Simulation summary

According to r²SCAN, an In atom (neighbours O at 2.05, 2.06, 2.09, 2.21 and 2.31 Å; nearest metal Zn at 3.14 Å) in amorphous phase of In-Ga-Zn-O with 3:1:2 cation stoichiometry (melt-quench model no. 5, without defects) (remark: not checked against measurements; a learned potential made the glass) has an initial-state In 1s binding energy relative to the average for indium in the defect-free film of -0.15 eV.

According to DD-PBE0, (O2)_i in a-GaZnO (Ga:Zn = 2:1) (next to a cavity, relaxed structure at charge 0: triplet O2 bound to Zn through one O at 2.34 Å, second O not metal-bound, EF at CBM, vs. O2(g)) (remark: a learned potential made the glass; not checked against measurements, and a related check on crystals missed; without dispersion; one site in one model; includes a lasting rearrangement of the glass) has a formation energy in charge state 0 of 1.14 eV.

At the r2SCAN+rVV10 level, a free-standing (011) film of 8 cation layers cut from non-polar orthorhombic (Pbcn) ZrO2 (indexed on a 5.0 × 5.6 × 5.2 Å cell, with 3 H2O taken up on each face per 38 Å² cell) (remark: this method missed its lab check; the Pbcn crystal isn't quite a minimum) shows a surface formation energy (mean of both faces, relative to the crystal and free H2O at 0 K) of -0.1 J/m^2.

According to LAK on r2SCAN geometries, an O atom (bonded to 2 Ga and 1 Zn; 3.52 Å from the defect) at an O vacancy (charge +2; the missing O was bonded to 1 In, 1 Ga and 1 Zn; nearest metals In at 2.2 Å, Ga at 2.5 Å, Zn at 2.7 Å, Zn at 3.0 Å and Ga at 3.8 Å) in amorphous phase of In-Ga-Zn-O with 1:3:2 cation stoichiometry (remark: such values missed their lab check; a learned potential made the glass; includes a lasting rearrangement of the glass) has a nuclear quadrupole coupling constant C_Q of ¹⁷O of 5.24 MHz.

At the ωB97M-V//ωB97X-D3(BJ) level, the gas-phase dissociation PbBr2⁺ → PbBr + Br⁺ (remark: not checked against measurements) shows a reaction energy for dissociation at 0 K of 5.15 eV.

According to HSE06 ΔSCF on r2SCAN+rVV10 geometries, an Al atom (bonded to 2 C and Cl, and to O of the surface) of intact adsorbed AlMe2Cl on α-cristobalite SiO2(101) with 2.4 OSiMe3 and 2.4 OH per nm² (coverage 0.61 per nm²) (remark: not checked against measurements; one of several forms of this termination) has an Al 2p3/2 XPS chemical shift vs. gas-phase Al(CH3)2Cl (its Al bonded to 2 C and Cl) of -2.13 eV.

At the rev-vdW-DF2 level, the reaction Ti(NH3)Br2* → Ti(NH3)Br* + Br* on N/Ti-terminated TiN(100) shows a Ti–Br distance in the transition state, breaking bond of 3.47 Å, a magnitude of the TS imaginary frequency with the slab atoms held fixed of 36 cm^-1, a q_ads(TS), net Bader charge of -0.07 e and a ΔZPE‡ (forward) of -0.02 eV.

At the B2GP-PLYP-D3(BJ)//ωB97X-D3(BJ) level, the gas-phase dissociation AlMe(SiMe3) → AlMe + SiMe3 (remark: not checked against measurements) shows an energy required to break the bond at T = 0 K of 1.43 eV.

At the rev-vdW-DF2//r2SCAN+rVV10 level, the reaction O-H* + AlMe3 → O-AlMe2* + CH4 (AlMe3 = trimethylaluminium) at a full inhibitor layer of bis(dimethylamino)dimethylsilane (bound by SiMe2(NMe2)2 + H* → SiC4H12N* + C2H7N; 1.8 per nm²) on amorphous Al2O3 with 7.2 OH per nm² (1.11 nm² cell) (remark: not checked against measurements; one patch of a glass that a learned potential made; the slab has a lower form) shows an ETS relative to the separated reactants of -0.44 eV, a transition-state energy relative to the adsorbed state of 1.03 eV, a transition-state destabilization by the inhibitor (positive if raised), inhibited minus uninhibited surface at their respective best sites of 0.87 eV, an energy of the adsorbed products relative to the separated reactants of -2.39 eV and an energy of the separated products relative to the separated reactants of -2.24 eV.

At the r²SCAN level, an O atom (neighbours Ga at 1.93 Å (which has 4 O), In at 2.25 Å (6 O), Zn at 2.25 Å (5 O), In at 2.32 Å (5 O), In at 2.55 Å (6 O); 2.96 Å from the defect) at an O vacancy (charge +1; the missing O was bonded to 1 In, 1 Ga and 1 Zn; nearest metals In at 2.2 Å, Ga at 2.5 Å, Zn at 2.6 Å, Zn at 2.7 Å and In at 3.4 Å) in amorphous phase of In-Ga-Zn-O with 3:2:1 cation stoichiometry (remark: a learned potential made the glass; it may ionize in a larger cell; this form is never the stable one in HSE06) shows a s-orbital spin population in the atom's PAW sphere of 0.012 electrons and an atomic p spin population (PAW sphere) of 0.020 electrons.

According to harmonic transition-state theory on RPBE//rev-vdW-DF2, SiH3N(CH3)2* → SiH2N(CH3)2* + H* on Mo(110) (remark: it probably has a faster way to split) has a log10 k_fwd (s⁻¹) at 200 °C of 12.7, a log10 k_fwd (s⁻¹) at 300 °C of 12.8, a log10 k_fwd (s⁻¹) at 400 °C of 12.9, a lg(k_rev/s⁻¹) at 300 °C, site-normalised, unit coverages of 9.9 and a common logarithm of the reaction probability per molecule striking the surface from the gas at 300 °C of 0.0.

At the HSE level, F at an interstitial site in amorphous In-Ga oxide (In:Ga = 1:1 at. ratio) (mean over 3 sites with 2 In around the defect's anion, Fermi level at the conduction band minimum, against ½F2) (remark: a learned potential made the glass; not checked against measurements) shows a formation energy in charge state -1 of -3.08 eV.

At the CCSD(T)//ωB97X-D3(BJ) level, the dissociation of an isolated VOCl3 molecule into VOCl2 and Cl⁻ upon capture of a free electron (remark: not checked against measurements; some of this molecule's thresholds have a large triples correction) shows a thermochemical reaction threshold ΔE(0 K) of -0.05 eV.

At the DFT-LDA level, Ba-substituted rutile TiO2 (12-f.u. supercell, 1 Ba_Ti, 1 oxygen vacancy) (energetically most favorable arrangement found, no external stress, P1 space group, axes of the rutile parent cell with a ≤ b, single-domain fixed-cell response at 0 K) (remark: the same calculation in r2SCAN+rVV10 missed its lab check; the rutile cell is probably only metastable; the rutile cell is partly reconstructed; the rutile cell can't hold a distortion that may lower it; the cell is polar, so this may be a frozen ferroelectric's response; undoped rutile TiO2 comes out much too soft) shows a mean static dielectric constant ε0 of 80.8, a static εr (E ∥ a) of 57.9, an εb(0) of 68.0 and a c-axis static dielectric constant of 117.

At the PBEsol ΔSCF on r2SCAN+rVV10 geometries level, a surface Al atom (bonded to 6 Ru and 3 Al, and to O of the adsorbate; level with the adsorbate-free surface's top heavy atom; one of 2 alike) beside intact adsorbed acetone on bare RuAl(110) (coverage 1.00 per nm²) (remark: its lab check passed, but had no case like this; its calibration, in a metal, may not carry over) shows an Al 2p3/2 BE (vs. EF, one-point calibration to experiment) of 72.30 eV.

At the rev-vdW-DF2 with HSE06 band edges level, Ca on C's site in 4H-SiC (space group P63mc) (on the 2b site with 4 Si neighbours at a mean 1.88 Å, with the pure elements as reservoirs) (remark: not converged with the cell's size; not checked against measurements) shows a formation energy with the Fermi level at midgap of 9.51 eV and a most stable charge state with the Fermi level at midgap of 2 e.

According to PBEsol + Boltzmann transport with a constant mean free path, La2AuP2O (space group C2/m, no. 12) (r2SCAN-relaxed structure, b < c < a) (remark: not checked against measurements; its Fermi surface is small, so slight doping could change this greatly; it has a gap, or nearly one, in some functional, so may be no metal) has a transverse Lorentz-force magnetoresistance Δρ/ρ (mean over three axes, B × MFP = 100 T nm) of 4.2 %, a transverse Lorentz-force magnetoresistance Δρ/ρ (mean over three axes, B × MFP = 1000 T nm) of 150 %, an ordinary (orbital) longitudinal magnetoresistance averaged over three axes at a field–mean-free-path product of 100 T nm of 1.3 % and an ordinary (orbital) longitudinal magnetoresistance averaged over three axes at a field–mean-free-path product of 1000 T nm of 12 %.

According to HSE, a P_Si center in beta-Si3N4 (net spin moment: 0 μB for charge +1, 1 μB for charge 0) (remark: one charge is never the lowest (negative U); such energies were too low in their lab check) has a vertical optical ionization energy, electron to the conduction band, initial charge state 0 of 3.00 eV and an Eem^vert (h⁺ capture, initial q = 0) of 2.76 eV.

According to r²SCAN, a free-standing [100] nanowire (d = 0.99 nm) of NbP (space group I4_1md, no. 109) (16-atom Nb8P8 repeat unit) (remark: not checked against measurements; magnetic here, unlike the bulk, perhaps spuriously) has an E − E_bulk per atom at 0 K of 0.918 eV/atom and an effective surface energy γ_eff at 0 K (excess energy per nominal area) of 2.26 J/m^2.

At the r2SCAN+rVV10 level, one H2O molecule in amorphous-phase Al3O3N (energetically preferred site in one glass model, centered 2.11 Å from the nearest atom of the unperturbed network, closest approach H–O at 1.58 Å, guest at rest) (remark: a learned potential made the glass; for the intact gas, which may also react with the glass) shows a harmonic wavenumber ν̃ of the highest-frequency guest mode in a rigid glass matrix of 3500 cm^-1, a 2nd largest harmonic wavenumber of the guest species with the host immobilized of 2870 cm^-1, a guest harm. vib. freq. (3rd highest, glass fixed) of 1650 cm^-1, a 4th highest harmonic normal-mode frequency of the gas species with the glass network fixed of 950 cm^-1, a 5th highest harmonic normal-mode frequency of the gas species with the glass network fixed of 770 cm^-1 and a 6th highest harmonic normal-mode frequency of the gas species with the glass network fixed of 650 cm^-1.

According to HSE06-D3(BJ)//r2SCAN+rVV10, the etch reaction SnF4(s) + 4 Hhfac(g) → Sn(hfac)4(g) + 4 HF(g) of SnF4 bulk (space group I4/mmm) (remark: only r2SCAN+rVV10 has a lab check's verdict) has an overall energy of reaction per atom etched of 1.65 eV.

At the r2SCAN on HSE06 geometries level, the H_i–Va_O center in alpha-quartz GeO2 (charge 0, spin 1/2, about C1 symmetry, nucleus: Ge with 3 O at 1.79 to 1.81 Å, with the most spin) (remark: this charge is never the stable one) shows a CQ(⁷³Ge) of 34.1 MHz and a spin-up minus spin-down electron count in the atom's Voronoi cell of 0.370 electrons.

According to PBE0-D3(BJ), the gas-phase reaction [VH4]2 → 2 VH4 (remark: not checked against measurements; a species has a lower, rearranged form) has a ΔH_diss(298 K) of 261.1 kJ/mol and a reaction entropy change at 298 K, 1 bar of 155 J/(mol K).

At the r2SCAN+rVV10 level, the Mg_Ga–Hf_Ga defect pair at the (10-10) 180° domain wall in wurtzite GaN (zigzag IDB*, q = 0, defect sites (0.333, 0.667, 0) and (-0.667, -0.333, 0) in the nonpolar parent cell, 1 defect per 99 Å²) shows a shortest bond length of Hf in the energetically favoured domain of 1.99 Å and a Bader charge of Hf in its preferred domain of 2.33 e.